Q: What does r2SCAN+rVV10 give for Mo-site Ta paired with a neighbouring Se vacancy in free-standing ML 2H-MoSe2 (remark: a lower bound, as the guest's own compounds aren't counted; not checked against measurements)?
A: The formation energy when neutral (Mo-rich, with Ta from bcc Ta) is 1.46 eV and the formation energy when neutral (Se-rich, with Ta from bcc Ta) is 0.44 eV.

Q: What does B2GP-PLYP-D3(BJ)//ωB97X-D3(BJ) give for gaseous SiH2F2 (name: difluorosilane) (remark: the ion is at best metastable)?
A: The adiabatic electron affinity is -0.90 eV.

Task: estimate the transition-state theory on HSE06-D3(BJ)//r2SCAN+rVV10 result for the reaction [C2H3O2]* + Mo(NtBu)2(NMe2)2 → NMe2* + [C2H3O2]Mo(NtBu)2(NMe2) (Mo(NtBu)2(NMe2)2 = bis(tert-butylimido)bis(dimethylamido)molybdenum) at a full inhibitor layer of acetic acid (bound by AcOH + OH* → C2H3O2* + H2O; 3.4 per nm²), less one molecule per cell, on amorphous SiO2 with 4.1 OH per nm² (1.45 nm² cell, gas at 10 Pa) (remark: not checked against measurements; an unconfirmed saddle; one patch of a glass that a learned potential made; the separated products may be too high; the slab has a lower form; with estimated vibrations).
Answer: log10 of the net rate per site in s⁻¹, ignoring competing reactions (150 °C) -5.0, log10 of the net rate per site in s⁻¹, ignoring competing reactions (250 °C) -4.7 and log10 of the net rate per site in s⁻¹, ignoring competing reactions (350 °C) -4.5

Q: What does HSE06 give for a Ga-on-Al substitution in α-Al2O3 (R-3c) (charge +1, spin 1/2, about C1 symmetry, nucleus: O with 4 Al at 1.89 to 2.08 Å, 2.4 Å from the atom with the most spin)?
A: The net p spin on the atom (in its PAW sphere) is 0.256 electrons.

Task: estimate the PBEsol result for wurtzite Al0.67Sc0.33N with 12.5% Mg on the cation sublattice compensated by V_N on 4.17% of N sites (relaxed lattice parameters and positions (zero stress), one Al26Sc16Mg6N46 SQS, no configurational averaging) (remark: not checked against measurements).
Answer: lattice constant a 3.343 Å and lattice constant c 4.854 Å

Q: What does r2SCAN+rVV10//rev-vdW-DF2 give for the reaction CH3CHNHCH3* → CH3CNHCH3* + H* on Ru(10-15) (remark: the same calculation in rev-vdW-DF2 missed its lab check)?
A: The activation barrier from the adsorbed reactant is 0.55 eV.

Task: estimate the r2SCAN result for a Ga atom (with a share of the trapped electrons; neighbours O at 1.83, 1.92 and 2.01 Å; nearest metal Ga at 2.55 Å; 2.94 Å from the defect) at interstitial H (charge -1; as a hydroxyl; nearest metals Ga at 2.5 Å, Ga at 2.6 Å, Ga at 2.9 Å, Ga at 3.0 Å and Zn at 3.2 Å) in amorphous indium gallium zinc oxide with an atomic ratio of In:Ga:Zn = 1:2:1 (remark: a learned potential made the glass; metals trap two of the electrons, and in HSE06 such forms are almost never as stable as charge +1).
Answer: gain of s electrons in the atom's sphere (relative to the same atom without the defect) 0.12

Q: What does r2SCAN on HSE06 geometries give for interstitial Si in Si (charge -1, spin 1/2, about C2v symmetry, nucleus: Si with 4 Si at 2.36 Å, 5.37 Å from the atom with the most spin, mean of 4 alike) (remark: probably depends on the cell's size; sensitive to the k-mesh)?
A: The net spin on the atom (in its Voronoi cell) is 0.004 electrons.

Q: What does HSE06+rVV10 on r2SCAN+rVV10 geometries give for single Pt atom on freestanding 1T-HfS2 monolayer with two S vacancies at nearest sites on opposite faces (remark: the same calculation in r2SCAN+rVV10 missed its lab check)?
A: The binding energy (at its deepest site, against the free atom, positive if bound) is 7.23 eV, the energy relative to the free atom (at the transition state for passing through) is -5.78 eV, the energy relative to an adatom on the pristine sheet (at its deepest site) is -2.74 eV and the energy relative to an adatom on the pristine sheet (at the transition state for passing through) is -1.29 eV.

Q: What does scalar-relativistic ωB97M-V give for the Ni + Ba system (two neutral atoms in free space) (lowest unrestricted SCF solution located) (remark: unlike r2SCAN's)?
A: The net number of unpaired spins (0.6 Å apart) is 2.

Q: What does CCSD(T)//ωB97X-D3(BJ) give for gaseous ZnPh (name: phenylzinc) (remark: not checked against measurements)?
A: The vertical ionization energy is 7.23 eV, the adiabatic ionization energy is 7.11 eV, the vertical electron affinity is 1.10 eV, the adiabatic electron affinity is 1.20 eV and the anion vertical detachment energy is 1.38 eV.

Q: What does ωB97M-V//r2SCAN+rVV10 give for the reaction GeH4 → GeH3* + H* (with the H going to the surface's N, opening one of the surface's Si-N bonds) on non-crystalline Si3N4 with 4.3 surface NH2 and 4.3 surface NH per square nanometer (slab cell with a surface area of 1.16 nm²) (remark: not checked against measurements; its edge-sharing tetrahedra may be unusually reactive; one patch of a glass that a learned potential made; the slab has a lower form)?
A: The reaction energy (from the separated reactants to the adsorbed products) is 0.05 eV.

Task: estimate the transition-state theory on rev-vdW-DF2//r2SCAN+rVV10 result for the reaction [C2H3O2]* + WF6 → F* + [C2H3O2]WF5* at a full inhibitor layer of acetic acid (bound by AcOH → C2H3O2* + ½ H2; 5.6 per nm²) on pristine TiN(100) (surface cell area 1.78 nm², p = 10 Pa) (remark: not checked against measurements; an unconfirmed saddle; its electronic state is in doubt; the adsorbed precursor is ionized, so this holds only at about one per cell; the product can fall back, so it assumes a further step that takes 1 s; with estimated vibrations).
Answer: log10 of the net rate per site in s⁻¹, ignoring competing reactions (250 °C) -10.3, log10 of the net rate per site in s⁻¹, ignoring competing reactions (400 °C) -10.9 and log10 of the net rate per site in s⁻¹, ignoring competing reactions (550 °C) -11.3

Q: What does PBEsol give for zinc blende GaN with Nd on 33.3% of the cation sites (stress-free, one quasi-random Ga32Nd16N48 cell) (remark: not checked against measurements; sensitive to the k-mesh or electronic state)?
A: The energy relative to the wurtzite phase is 51.6 meV per formula unit.

Q: What does harmonic transition-state theory on optB88-vdW//rev-vdW-DF2 give for the reaction CH2CO* + O* → CHCO* + OH* on Rh(111) (remark: the same calculation in rev-vdW-DF2 missed its lab check on barriers; a lower path, on which other bonds change too, may exist)?
A: The log10 of the forward rate constant in s⁻¹ (200 °C, per site at unit coverages) is -0.2, the log10 of the forward rate constant in s⁻¹ (300 °C, per site at unit coverages) is 2.3, the log10 of the forward rate constant in s⁻¹ (400 °C, per site at unit coverages) is 4.0 and the log10 of the backward rate constant in s⁻¹ (300 °C, per site at unit coverages) is 2.2.

Task: estimate the LAK ΔSCF on r2SCAN geometries result for an In atom (with a share of the trapped electrons; neighbours O at 2.07, 2.21, 2.24 and 2.33 Å; nearest metal In at 2.84 Å; 2.47 Å from the defect) at interstitial H (charge -1; as a hydroxyl; nearest metals In at 2.4 Å, In at 2.5 Å, In at 2.8 Å, In at 2.9 Å and In at 2.9 Å) in amorphous In-Ga-Zn oxide (In:Ga:Zn = 4:1:1) (remark: not checked against measurements; a learned potential made the glass; it may ionize in a larger cell; metals trap two of the electrons, and in HSE06 such forms are almost never as stable as charge +1; includes a lasting rearrangement of the glass; without the cell's charged background, about 0.2 eV higher per unit of positive charge).
Answer: core-level In 3d binding-energy shift (relative to its element's mean in the defect-free film) -0.42 eV

Task: estimate the r2SCAN+rVV10 result for an isolated slab with 3 metal-atom layers built from bulk P21/c ZrO2 in the (-111) orientation (uncapped, lattice free to relax in plane, pre-relaxation areas) (remark: not checked against measurements).
Answer: lower principal in-plane strain from the bulk's lattice (positive if tensile) -2.32 %, higher principal in-plane strain from the bulk's lattice (positive if tensile) -0.50 % and energy gained by relaxing the in-plane lattice 21.9 meV per cation

Q: What does r2SCAN on HSE06 geometries give for N on O's site next to a vacancy of Ga in beta-Ga2O3 (C2/m) (charge -1, spin 1/2, on the Ga site with 4 O at a mean 1.84 Å and the O site with 3 Ga at a mean 1.87 Å, about C1 symmetry, nucleus: O with 1 N at 1.34 Å and 1 Ga at 2.05 Å, 1.34 Å from the atom with the most spin) (remark: this charge is never the stable one; in a test radical the isotropic part was over 25% off the all-electron value)?
A: The isotropic ¹⁷O hyperfine coupling a is -40.1 MHz and the axial ¹⁷O hyperfine coupling b (A∥ = a + 2b) is -42.6 MHz.

Task: estimate the RPBE on r2SCAN+rVV10 geometries result for a single Pd atom on unsupported monolayer hexagonal BN with one B vacancy at 4% equibiaxial tensile strain (remark: the same calculation in r2SCAN+rVV10 missed its lab check).
Answer: binding energy (at its deepest site, against the free atom, positive if bound) 4.98 eV, energy relative to the free atom (at the transition state for passing through) -3.82 eV, energy relative to an adatom on the pristine sheet (at its deepest site) -4.30 eV and energy relative to an adatom on the pristine sheet (at the transition state for passing through) -3.15 eV

Task: estimate the scalar-relativistic r2SCAN result for the Co + I system (two neutral atoms in free space) (lowest-energy state found, classical scattering from the repulsive branch, I incident on Co at rest, as a function of laboratory energy) (remark: not checked against measurements).
Answer: nuclear stopping cross section (at 315 eV) 597 eV Å², nuclear stopping cross section (at 946 eV) 1140 eV Å², nuclear stopping cross section (at 3153 eV) 2080 eV Å² and nuclear stopping cross section (at 9460 eV) 3300 eV Å²

Task: estimate the r2SCAN+rVV10 with PBEsol's Born charges and ε∞ result for a (100)-oriented TiO2/SiO2 superlattice in the rutile structure (single-domain P2/m phase at 0 K, repeating sequence of 5 and 1 cation layers, strain clamped at the stress-free state, undistorted rutile axes) (remark: this method missed its lab check; undoped rutile TiO2 comes out much too soft).
Answer: mean static permittivity 104, static permittivity normal to the layers 63.8, static permittivity along a 63.9, static permittivity along b 71.3 and static permittivity along c 176

Q: What does RPBE + transition-state theory with r2SCAN vibrations give for TiSi (Pnma) (0.2 atomic percent excess titanium) (remark: the same calculation in r2SCAN missed its lab check on diffusion in compounds; leaves out a mechanism that could be faster; a lower path may exist)?
A: The Arrhenius activation energy at 300 °C of the net-transport (not tracer) diffusivity of Ti (along a) is 2.74 eV, the log10 of the net-transport (not tracer) diffusivity of Ti in cm²/s at 100 °C (along a) is -40.6, the log10 of the net-transport (not tracer) diffusivity of Ti in cm²/s at 300 °C (along a) is -27.6 and the log10 of the net-transport (not tracer) diffusivity of Ti in cm²/s at 400 °C (along a) is -24.0.

Q: What does HSE06 on r2SCAN geometries give for a Ga atom (bonded to 4 O; 3.90 Å from the defect) at interstitial H (charge -1; as a hydroxyl; nearest metals Ga at 2.4 Å, Ga at 2.5 Å, In at 2.6 Å, Ga at 2.7 Å and In at 2.9 Å) in amorphous indium gallium zinc oxide with an atomic ratio of In:Ga:Zn = 1:4:1 (remark: such values missed their lab check; a learned potential made the glass; metals trap two of the electrons, and in HSE06 such forms are almost never as stable as charge +1; includes a lasting rearrangement of the glass)?
A: The quadrupole coupling C_Q of ⁷¹Ga is 22.2 MHz.

Q: What does ωB97X-D3(BJ) give for gaseous ZrCl3(OAc)⁺ (doublet, cation of: (acetato)trichlorozirconium)?
A: The highest Hirshfeld spin population on one Cl atom is 0.50 and the Hirshfeld spin population on the acetato ligand is 0.00.

Task: estimate the B2GP-PLYP-D3(BJ)//ωB97X-D3(BJ) result for the electron-impact fragmentation of PtBr2(CO)2 gas into the cation PtBr(CO)2⁺ and the atomic anion Br⁻ (remark: not checked against measurements).
Answer: thermochemical threshold energy at 0 K 8.01 eV

Task: estimate the rev-vdW-DF2 result for an ordered monolayer of the thiol C11H24OS (R-SH → RS* + ½ H2, R = 11-hydroxyundecyl) on adsorbate-free Cu(111) surface (molecular coverage 5.21 nm⁻², 2 per periodic cell) (remark: not checked against measurements).
Answer: work function of the uncoated surface 5.07 eV

Q: What does PBEsol give for wurtzite ZnO doped with 41.7% Ca on the cation sites (zero stress, one Zn28Ca20O48 special quasirandom structure (SQS), single-domain) (remark: the same calculation in r2SCAN+rVV10 missed its lab check; uncertain, as one strain is very soft)?
A: The piezoelectric constant d33 is 105.6 pm/V, the piezoelectric constant d31 is -41.3 pm/V and the piezoelectric constant d15 is -10.5 pm/V.

Q: What does HSE06 give for interstitial O in MgO (charge-state-specific ground-state geometry) (remark: not checked against measurements)?
A: The relaxation volume (charge +1, Fermi level at the valence band top) is 13.5 Å³ and the relaxation volume (charge +1, Fermi level at the conduction band bottom) is 23.8 Å³.

Task: estimate the harmonic transition-state theory on RPBE//rev-vdW-DF2 result for the reaction Ir(CH3NC(CH2)NCH3)* → Ir* + CH3NC(CH2)NCH3* on Si-terminated IrSi(011) (axes b < a < c).
Answer: log10 of the forward rate constant in s⁻¹ (200 °C) 1.8, log10 of the forward rate constant in s⁻¹ (300 °C) 3.8, log10 of the forward rate constant in s⁻¹ (400 °C) 5.2 and log10 of the backward rate constant in s⁻¹ (300 °C, per site at unit coverages) 10.5

Q: What does r2SCAN give for a freestanding 2.9-nm-thick (110)-oriented thin film of Mo (Im-3m) (d = 13 ML, current parallel to [001], T = 300 K) (remark: not checked against measurements)?
A: The ballistic conductance per width is 47.7 G₀/nm, the ballistic conductance per cross-sectional area is 1.27 ×10¹⁵ S/m², the ratio to the bulk's ballistic conductance per area is 1.03 and the ratio to the bulk's conductivity (at the same constant relaxation time) is 0.933.

Task: estimate the HISS result for a Zn vacancy defect in InGaZnO4 (P2/m) (cation-ordered structure, total magnetic moment 0 μB for q = 0 and 1 μB for q = -1, metastable configuration at q = 0) (remark: one charge is never the lowest (negative U); may be a broken-symmetry spin state; such values missed their lab check).
Answer: vertical emission energy if radiative (electron capture at charge 0) 1.41 eV, vertical photoionization energy (electron release from charge -1) 3.93 eV, vertical emission energy if radiative (hole capture at charge -1) 0.11 eV and vertical photoionization energy (hole release from charge 0) 2.63 eV

Q: What does ωB97M-V/SMD//B3LYP-D4 give for the aqueous cleavage of the Si-Si bond of SiH(SiH3)(OH)-SiH3 (a cluster model of silicon) by HF (3 further explicit waters, etchant at 1 mol/L, associative path) (remark: this method missed its lab check)?
A: The electronic energy of the reactant complex relative to the separated reactants is -31.6 kJ/mol, the electronic energy of the first transition state relative to the separated reactants (Si-F forms and 2 H transfers) is 1.9 kJ/mol, the electronic energy of the intermediate relative to the separated reactants (adduct) is -1.6 kJ/mol, the electronic energy of the second transition state relative to the separated reactants (Si-Si breaks and 2 H transfers) is 33.7 kJ/mol and the electronic energy of the product complex relative to the separated reactants is -140.5 kJ/mol.